amorphous 1:2:1 indium-gallium-zinc oxide, Zn atom (with a share of the trapped electrons; neighbours O at 1.98, 2.12 and 2.18 Å; nearest metal Zn at 2.47 Å; 3.6 Å from the defect) at interstitial H (charge -1; as a hydroxyl; nearest metals Ga at 2.5 Å, Ga at 2.6 Å, Ga at 2.6 Å, In at 2.7 Å and Ga at 3.4 Å) by LAK ΔSCF on r2SCAN geometries (remark: not checked against measurements; a learned potential made the glass; metals trap two of the electrons, and in HSE06 such forms are almost never as stable as charge +1; includes a lasting rearrangement of the glass; without the cell's charged background, about 0.2 eV higher per unit of positive charge) -> Zn 2p core-level shift (CLS) from the mean Zn binding energy in the pristine film 0.12 eV
beta-SiC, Ru on the C site, electrically neutral by PBEsol (remark: from a small supercell, whose images affect the defect strongly) -> diagonal element of the isotropic on-site force-constant matrix of Ru 25.6 eV/Å²
F-terminated α-cristobalite SiO2(101) (4.9 F nm⁻²), etch step (*O)2SiF2 + CF4(g) → (*O)SiF3 + *OCF3 (CF4 breaking the Si-O back bond; once the site has reacted with 1 HF), in-plane cell area of 1.63 nm² by r2SCAN+rVV10 -> change in zero-point energy from the adsorbed reactant to the transition state -0.02 eV, ΔZPE (separated reactants → TS) 0.00 eV, ZPE(adsorbed reactant state) − ZPE(separated reactants) 0.02 eV, ΔZPE of reaction, from isolated reactants to product 0.04 eV
LaNiZn (P-62m), r2SCAN structure by PBEsol + Boltzmann transport with a constant relaxation time (remark: the same calculation in r2SCAN missed its lab check on Hall coefficients for a constant mean free path) -> low-field Hall coefficient R_0 for H ∥ a at T = 295 K -2.26 ×10⁻¹⁰ m³/C, low-field ordinary Hall coefficient R_H at 295 K for B ∥ c 2.74 ×10⁻¹⁰ m³/C, directionally averaged low-field Hall coefficient R_0 at T = 295 K -0.595 ×10⁻¹⁰ m³/C